Simulation summary

- Ni2Co3 (I4/mmm), cell parameters taken from Rh2Co3: MVS mean density of states in a window of roughly ±0.2 eV centred on E_F 1.055 states/eV per atom, spin polarisation near the Fermi level -77.50 %, largest local magnetic moment (spin contribution) 2.017 Bohr magnetons
- WMo2Co (R-3m): AM05 calculated band gap E_g 0.00 eV
- HfMo2VO8 (C222): PBEsol (remark: not the ground state; doubtful: the cell isn't fully relaxed) mean density of states in a window of roughly ±0.4 eV centred on E_F 0.873 states/eV per atom, spin polarisation near the Fermi level 15.65 %, largest local magnetic moment (spin contribution) 1.028 Bohr magnetons
- FeCo2Al4 (I4/mmm): r2SCAN (remark: doubtful) mean density of states in a window of roughly ±0.2 eV centred on E_F 0.222 states/eV per atom, spin polarisation near the Fermi level -39.21 %, arithmetic mean of the Voigt and Reuss shear moduli 103.7 GPa, aggregate Young's modulus Y (VRH) 247.1 GPa, c11 259.2 GPa, c12 70.08 GPa
- C4H4Br2HgN2 (C2/c): rVV10 calculated band gap E_g 1.69 eV
- HgCoC4N4Se4 (I-4): PBEsol (remark: doubtful) electron effective mass 2.35 m_0
- MnFe8Pt3Pd4 (P4mm), cell parameters taken from MnFe8Co3Pd4: PBEsol c13 262.1 GPa, c33 396.1 GPa, c44 184.7 GPa, largest local magnetic moment (spin contribution) 2.844 Bohr magnetons, ν_H 0.316, aggregate compressional wave velocity V_P 5.962 km s⁻¹
- Sc2FeTl4Sn2 (I4/mmm), cell parameters taken from Sc2FeAl4Sn2: HSE06 calculated band gap E_g 0.00 eV
- Sc2FeIn (P4/mmm): PBEsol (remark: doubtful) c-axis lattice parameter 7.269 Å
- HfCrN (P4/nmm), +2% [001] uniaxial strain: r2SCAN+rVV10 mean density of states in a window of roughly ±0.2 eV centred on E_F 0.454 states/eV per atom, strain energy 4.966 meV/atom, uniaxial stress (+ tensile, − compressive) 7.226 GPa
- LaPt3 (Pm-3m): PET-OMAD-S (machine-learned potential) ΔH_f -0.69 eV per atom
- ZrNbO4 (I-4m2): SCAN mean density of states in a window of roughly ±0.2 eV centred on E_F 0.762 states/eV per atom
- Cr2S3 (R-3c): PBEsol mean atomic volume 15.4 Å3/atom
- CeFe2Al3 (P6/mmm): SevenNet-0 (machine-learned potential) (remark: not the ground state) bulk modulus B 100 GPa
- Be2Mg3Se2Te3 (R3m): r2SCAN calculated min. direct gap 1.942 eV
- LaSmRh4Si4 (Cmmm), under biaxial strain of +1% in the (010) plane: PBEsol mean density of states in a window of roughly ±0.2 eV centred on E_F 1.291 states/eV per atom, spin polarisation near the Fermi level 63.90 %, average in-plane stress (tensile positive) 2.928 GPa
- HgCd4S3Se2 (Imm2): HSE06 calculated min. direct gap 1.438 eV
- Na2Sb2TeSe3 (P1): PBEsol electron effective mass 0.23 m_0
- HfZr2Pd4As4 (Pm): TPSS mean density of states in a window of roughly ±0.4 eV centred on E_F 0.239 states/eV per atom
- FeAlSi2 (Cmcm), +1.5% [001] uniaxial strain: vdW-DF3-opt2 mean density of states in a window of roughly ±0.2 eV centred on E_F 0.363 states/eV per atom
- Sn5SSe3Te (I4mm), on the lattice of Pb5SSe3Te: mBEEF calculated min. direct gap 0.466 eV
- ordered CaSrSi0.5Ge0.5 (P-4m2), 4.5 GPa: LDA mean atomic volume 28.7 Å3/atom
- La2Au6Al (P-3m1), -1.6% [0001] uniaxial strain: r2SCAN (remark: doubtful) strain energy 1.088 meV/atom
- Ta2Mn (I4/mmm): r2SCAN calculated band gap E_g 0.00 eV